Simulation summary

compound  symmetry  case  method  remark  result
orthorhombic MgScPt₄Si₂  Amm2, No. 38  -  r2SCAN  -  density of states within about 0.4 eV of the Fermi level 0.286 states/eV per atom
MnAl5  P21/m  -  rMGGAC  -  density of states within about 0.4 eV of the Fermi level 0.578 states/eV per atom
tetragonal LaScZn₂  P4/mmm, No. 123  neutral Oᵢ, 32-atom cell  HSE06  -  density of states within about 0.4 eV of the Fermi level 0.670 states/eV per atom
tetragonal La₂H₅  I4₁/amd, No. 141  neutral Oᵢ, 28-atom cell  PBEsol  doubtful: the average over energy may be far from the value at the Fermi level itself, and can even change the other way  density of states within about 0.4 eV of the Fermi level 0.143 states/eV per atom
trigonal Zr₆AlTe₂  P31m, No. 157  -  r2SCAN+SOC  -  density of states within about 0.4 eV of the Fermi level 0.723 states/eV per atom
rhombohedral Au₆Cu₇  R3̄m, No. 166  -  PBEsol  -  density of states within about 0.4 eV of the Fermi level 0.319 states/eV per atom; shear modulus (Hill average) 28.75 GPa; Young's modulus (Hill average) 81.52 GPa; elastic constant C11 201.0 GPa; elastic constant C12 148.0 GPa; elastic constant C13 129.1 GPa
delta-Pd₂Al₃  -  Ag_Pd, 3.57% Ag  PBEsol  -  density of states within about 0.4 eV of the Fermi level 0.236 states/eV per atom
Cu3Au-type MgPt₃  -  neutral V_Pt, 32-atom cell  HSE06  -  density of states within about 0.4 eV of the Fermi level 0.605 states/eV per atom
trigonal Rh₂Pt  P3̄m1, No. 164  neutral V_Pt, 27-atom cell  optB88-vdW  -  density of states within about 0.4 eV of the Fermi level 1.503 states/eV per atom
tetragonal Ir₃Ga₂Al  P4/mmm, No. 123  Sn_Ga, 1 in 8  LDA (VWN)  doubtful: the average over energy may be far from the value at the Fermi level itself, and can even change the other way  density of states within about 0.4 eV of the Fermi level 0.282 states/eV per atom
tetragonal TiCu₃S₄  I4̄2m, No. 121  -  HSE06  -  density of states within about 0.4 eV of the Fermi level 0.593 states/eV per atom
tetragonal TaCoAl₅  P4/mmm, No. 123  Cu_Co, 1 in 4  LDA  -  density of states within about 0.4 eV of the Fermi level 0.491 states/eV per atom